Computed values

Formula & Space group & Case & Theory & Remark & Result \\
\hline
Ba5V5O14 & P-3m1 & - & TM & - & density of states N(E) averaged over approximately EF ± 0.4 eV 0.306 states/eV per atom; spin polarization near the Fermi level 75.16 %; highest spin magnetic moment among all atomic sites 1.937 μ_B \\
Hf6TiN7 & R-3 & neutral N vacancy defect (next to 6 Hf), relative to the pure elements, supercell of 28 atoms & mBEEF & doubtful: it includes the strain energy of another functional's geometry & defect formation energy 3.40 eV \\
MgAgCu2 & I4/mmm & (100)-oriented surface, d_slab = 3.8 Å & LDA & doubtful: it includes the strain energy of another functional's geometry & E_surf 1.52 J m-2 \\
InGa7Te2Se6 & P1 & neutral Ga vacancy defect (site 1 of 7), relative to the pure elements, supercell of 32 atoms & MACE-MPA-0+D3(BJ) (machine-learned potential) & - & defect formation energy 2.35 eV \\
AuCu2GaTe4 & I-42m & neutral interstitial Ga, calculated in a cell of 32 atoms & PBEsol & - & density of states N(E) averaged over approximately EF ± 0.4 eV 0.430 states/eV per atom \\
Pt2Se3Te & P2/m & - & r²SCAN+rVV10 & - & density of states N(E) averaged over approximately EF ± 0.4 eV 0.264 states/eV per atom \\
YSc2Al2N5 & C2/m & - & r2SCAN & - & lattice parameter a 5.422 angstrom; b-axis length 15.74 angstrom; c lattice constant 5.415 angstrom; D_calc 4.610 g/cm³; average nearest-neighbor distance 2.135 angstrom; lattice angle β of the conventional cell 109.2 deg \\
Hf2Ge & I4/mcm & (101)-oriented surface, d_slab = 4.1 Å & SevenNet-0 (machine-learned potential) & - & E_surf 1.79 J m-2 \\